First-principles data

With DFT (PBEsol), we obtain for a neutral Mo-on-V antisite in Mo2VO6 (P42/mnm) (36-atom cell) a density of states within about 0.4 eV of the Fermi energy of 0.447 states/eV per atom, a spin polarization around the Fermi energy of 5.77 %, a net magnetic moment of the simulation cell (spin only) of 0.593 Bohr magnetons and a maximum local spin moment of 0.830 Bohr magnetons. Calculations on an As-for-Se substitution (site 4 of 5) in Zr2Pt3Se10 (P-3m1) (sublattice concentration 1/30) with HSE06+D3(BJ) yield a density of states within about 0.4 eV of the Fermi energy of 0.105 states/eV per atom. With hybrid DFT (HSE06), we obtain for a neutral Cu interstitial defect in MnIn2SnO6 (R-3) (30 atoms per supercell) (remark: not the ground state) a density of states within about 0.4 eV of the Fermi energy of 0.042 states/eV per atom, a spin polarization around the Fermi energy of -4.41 %, a net magnetic moment of the simulation cell (spin only) of 15.02 Bohr magnetons and a maximum local spin moment of 4.461 Bohr magnetons. With DFT (r2SCAN), we obtain for a neutral vacant Sn site in HfSnS2 (R-3m) (36 atoms per supercell) a density of states within about 0.4 eV of the Fermi energy of 0.389 states/eV per atom. Calculations on a Zn-for-Al substitution in NiCu2Al (P4/mmm) (25% Zn doping) with hybrid DFT (HSE06) yield a density of states within about 0.4 eV of the Fermi energy of 0.296 states/eV per atom. With HSE12, we obtain for a neutral Ca-on-In antisite in CaInGe (P63/mmc) (36-atom cell) a density of states within about 0.4 eV of the Fermi energy of 0.095 states/eV per atom. With DFT (LDA), we obtain for V substituting for Mn in Mn2Al5 (R-3m) (1 in 8) a density of states within about 0.4 eV of the Fermi energy of 0.603 states/eV per atom and a maximum local spin moment of 0.000 Bohr magnetons. Calculations on Ti13Mo13Si2C24 (R3) (close pair) with hybrid DFT (HSE06) (remark: doubtful: the cells may differ in a second way, such as a distortion that only some of them made, so their differences needn't come from the stated change) yield a density of states within about 0.4 eV of the Fermi energy of 0.072 states/eV per atom. With r2SCAN+rVV10, we obtain for YbNi2Ge2 (I4/mmm) (remark: doubtful: the average over energy may be far from the value at the Fermi level itself, and can even change the other way) a density of states within about 0.4 eV of the Fermi energy of 2.564 states/eV per atom. With DFT (r2SCAN), we obtain for Ti3VCo4 (P4/mmm) (remark: doubtful: the run may have ended in a false, metastable or unconverged electronic or spin state) a density of states within about 0.4 eV of the Fermi energy of 0.850 states/eV per atom, a spin polarization around the Fermi energy of 19.37 % and a maximum local spin moment of 1.521 Bohr magnetons. Calculations on Cl substituting for S in Ti7As2S2 (Imm2) (1 in 6) with DFT (LDA) yield a density of states within about 0.4 eV of the Fermi energy of 0.679 states/eV per atom. Calculations on Zr6FeSi2 (P31m) with optPBE-vdW yield a density of states within about 0.4 eV of the Fermi energy of 1.054 states/eV per atom. With HISS, we obtain for a neutral Au vacancy (6-fold site) in YAu5 (F-43m) (24-atom cell) a density of states within about 0.4 eV of the Fermi energy of 0.379 states/eV per atom. Calculations on a Si-for-Sb substitution in Mg2RhNiSb2 (C2/c) (sublattice concentration 1/8) with optB86b-vdW yield a density of states within about 0.4 eV of the Fermi energy of 0.561 states/eV per atom. With DFT (PBEsol), we obtain for Ni6AgBi (P4/mmm) a density of states within about 0.4 eV of the Fermi energy of 1.358 states/eV per atom, a spin polarization around the Fermi energy of -22.82 %, an isotropic shear modulus μ (Hill approximation) of 60.21 GPa, a VRH-averaged elastic modulus E of 162.1 GPa, a C11 of 283.6 GPa and a C12 of 103.1 GPa. Calculations on Nb2CrFe3 (P63/mmc) with DFT (PBEsol) yield a density of states within about 0.4 eV of the Fermi energy of 1.351 states/eV per atom, a spin polarization around the Fermi energy of -11.21 % and a maximum local spin moment of 0.706 Bohr magnetons. Calculations on TiAu2 (I4/mmm) with HISS yield a density of states within about 0.4 eV of the Fermi energy of 0.244 states/eV per atom, a spin polarization around the Fermi energy of 3.07 % and a maximum local spin moment of 0.930 Bohr magnetons. Calculations on In5S7 (C2/m) with PBEsol+D3(BJ) yield a density of states within about 0.4 eV of the Fermi energy of 0.150 states/eV per atom. With DFT (LDA), we obtain for RuSn2 (I4/mcm) a density of states within about 0.4 eV of the Fermi energy of 0.643 states/eV per atom. Calculations on a Pb-for-In substitution (6-fold site) in a sheet of In3Se4 (sublattice concentration 1/12) with rev-vdW-DF2 yield a density of states within about 0.4 eV of the Fermi energy of 0.191 states/eV per atom. With HISS, we obtain for a neutral C interstitial in Ti4AlSiC2 (P-6m2) (32-atom cell) a density of states within about 0.4 eV of the Fermi energy of 0.324 states/eV per atom. Calculations on SrIrSi (P4/nmm) with DFT (LDA) yield a density of states within about 0.4 eV of the Fermi energy of 0.482 states/eV per atom. With DFT (r2SCAN), we obtain for a Ta-for-Nb substitution in Hf2NbSb (P4/mmm) (25% Ta doping) a density of states within about 0.4 eV of the Fermi energy of 0.613 states/eV per atom. With TASK, we obtain for a Nb-for-Pd substitution in TiPdGe (P-62m) (16.7% Nb doping) a density of states within about 0.4 eV of the Fermi energy of 0.534 states/eV per atom. With r2SCAN+rVV10, we obtain for a neutral vacant O site in Ba2YbBiO6 (R-3) (30 atoms per supercell) a density of states within about 0.4 eV of the Fermi energy of 1.278 states/eV per atom. With DFT (r2SCAN), we obtain for a neutral Ir vacancy in CrIrPt2 (P4/mmm) (32-atom cell) a density of states within about 0.4 eV of the Fermi energy of 0.948 states/eV per atom, a spin polarization around the Fermi energy of 46.84 %, a net magnetic moment of the simulation cell (spin only) of 19.6 Bohr magnetons and a maximum local spin moment of 2.990 Bohr magnetons. Calculations on V2AlN (R-3m) with rMS-RPBEl yield a density of states within about 0.4 eV of the Fermi energy of 0.913 states/eV per atom. With hybrid DFT (HSE06), we obtain for a Pt-for-Cr substitution in rock-salt CrN (sublattice concentration 1/16) (remark: not the ground state) a density of states within about 0.4 eV of the Fermi energy of 0.072 states/eV per atom, a spin polarization around the Fermi energy of 32.18 %, a net magnetic moment of the simulation cell (spin only) of 45.91 Bohr magnetons and a maximum local spin moment of 2.753 Bohr magnetons. Calculations on Y5SiSe5 (P-1) with DFT (LDA) yield a density of states within about 0.4 eV of the Fermi energy of 0.216 states/eV per atom. With HISS, we obtain for a Zr-for-Sc substitution (next to 9 Ag and 1 Au) in Sc2AuAg3 (P4mm) (sublattice concentration 1/8) a density of states within about 0.4 eV of the Fermi energy of 0.278 states/eV per atom. With r2SCAN+rVV10, we obtain for Ag substituting for Pt in ZrTi2PtSi4 (Pm) (1 in 4) a density of states within about 0.4 eV of the Fermi energy of 0.534 states/eV per atom. Calculations on Nb2S (C2/m) with optB88-vdW yield a density of states within about 0.4 eV of the Fermi energy of 0.594 states/eV per atom.